DFT results

- amorphous In-Zn oxide (In:Zn = 5:1), In atom (bonded to 5 O and 1 H; to 5 O without the defect; 1.88 Å from the defect) at interstitial H (charge -1; as H on metal; nearest metals In at 1.9 Å, In at 1.9 Å, In at 3.1 Å, In at 3.3 Å and Zn at 3.4 Å): HSE06 on r2SCAN geometries (remark: such values missed their lab check, which had only other elements; a learned potential made the glass; usually not the lowest form at this charge) quadrupole coupling C_Q of ¹¹⁵In -208 MHz
- In-Ga-O in the amorphous phase (In:Ga at. ratio 1:1), In atom (bonded to 5 O; 3.34 Å from the defect) at an O vacancy holding one H (charge +1; as H on metal; the missing O was bonded to 3 In and 1 Ga; nearest metals In at 2.5 Å, In at 2.5 Å, In at 2.7 Å, Ga at 2.7 Å and In at 3.0 Å): HSE06 on r2SCAN geometries (remark: such values missed their lab check, which had only other elements; a learned potential made the glass; includes a lasting rearrangement of the glass) quadrupole coupling C_Q of ¹¹⁵In 313 MHz
- In-Ga-O in the amorphous phase (In:Ga at. ratio 2:1), In atom (bonded to 6 O at 2.10 to 2.45 Å), pristine structure from quench run 7: r2SCAN meta-GGA (remark: such values missed their lab check, which had only other elements; a learned potential made the glass) quadrupole coupling C_Q of ¹¹⁵In 221 MHz, field-gradient asymmetry η 0.66
- In-Zn-O in the amorphous phase (In:Zn at. ratio 2:1), In atom (bonded to 6 O; 3.99 Å from the defect) at an O vacancy (charge 0; the missing O was bonded to 3 In; nearest metals In at 1.9 Å, In at 2.0 Å, In at 2.5 Å, Zn at 3.0 Å and Zn at 3.1 Å): HSE06 on r2SCAN geometries (remark: such values missed their lab check, which had only other elements; a learned potential made the glass) quadrupole coupling C_Q of ¹¹⁵In -234 MHz